CuMg2GaTe4 [I-42m, tetragonal] was studied in r2SCAN+rVV10, where its crystal elongation from the Wulff construction equals 1.06, its degree of flatness of the equilibrium particle shape equals 1, its area fraction of the dominant facet family in the Wulff shape equals 58 %, its weighted surface energy of the Wulff shape equals 0.47 J m⁻², its energy of formation for a particle 5 nanometres in size equals -0.517 eV per atom and its Wulff shape sphericity Ψ equals 0.92. The (100) surface of TiCo4Ge3 [P4/mmm, tetragonal] (slab: large) was studied in r2SCAN, where its H adsorption energy (r2SCAN) equals -0.88 eV, its O adsorption energy (r2SCAN) equals -1.81 eV and its r2SCAN-calculated ΔΔE_ads(H − O) equals 0.93 eV. Within HSE06, Sm3ErO6 [R-3, rhombohedral] (remark: 4f levels left out) is found to have a computed Eg^dir of 5.57 eV. Within r2SCAN, interstitial B in Fe7Ni5 [Cmmm] is found to have an E_bind (single B interstitial) of -0.39 eV, a ΔV on adding one B atom of 7.9 Å3 and a change in total cell magnetisation on addition of one boron atom of -1.31 Bohr magnetons. Within the study of a defect (r2SCAN, against HSE06's band edges), Ca replacing Bi (CaBi) in Ba2Bi2O5 [P21/c, monoclinic] is found to have a mid-gap defect formation energy in the most favourable chemical-potential limit of 0.84 eV. AgAu [R-3m, rhombohedral] was studied in r2SCAN, where its mean atomic volume equals 17.4 Å3/atom. A Cu interstitial defect (Cu(i)) in monoclinic gallium(III) selenide was studied in r2SCAN, where its ΔV on adding one Cu atom equals 18.7 Å3 and its change in total cell magnetisation on addition of one copper atom equals 0.00 Bohr magnetons. Within a search for surface states (r2SCAN), zinc-blende cadmium sulfide [F-43m, cubic] is found to have a computed energy gap at the crystal face of 1.53 eV. Within r2SCAN, the (011) surface of Sm2OS2 [P21/c, monoclinic] (remark: about 0.8 eV more on a face of like energy; 4f levels left out) is found to have a semi-local DFT electron affinity (EA) of 2.69 eV and an E_vac − E_VBM (semilocal DFT) of 5.47 eV. Within r2SCAN+DMFT at 600 K with a fixed double counting, C14 Laves phase TaFe2 (double counting: fixed, kelvin: 600) is found to have a DMFT magnetic-ion character of the band-edge states (lesser of the two edge values, 0 if there is no gap or a broad band defines it) of 0.00 %. Within PBEsol, Sr5Sn2Bi [I4/mcm] is found to have a bulk modulus K of 29 GPa. The (101) surface of TbCoGe [Pnma] was studied in r2SCAN, where its adsorption energy of the undissociated H2O molecule with the r²SCAN meta-GGA equals -0.89 eV. PbRu15C64O64 [C2/m, monoclinic] was studied in HSE06, where its computed Eg^dir equals 1.28 eV and its computed band-gap energy (incl. SOC) equals 1.15 eV. Within r2SCAN, the (111) surface of Zr4AuIn3 [P4/mmm, tetragonal] is found to have a surface energy per unit area of 1.46 J m⁻². Within r2SCAN, Y2ScN3 [Immm, orthorhombic] is found to have a mass per unit volume of 5.39 g/cm3, a decomposition energy (negative if stable) of 59 meV/atom and a cohesive energy (E_coh) of 6.41 eV per atom. Within r2SCAN+rVV10, Cd4BeSe5 [I-4, tetragonal] is found to have a computed Eg^dir of 1.48 eV.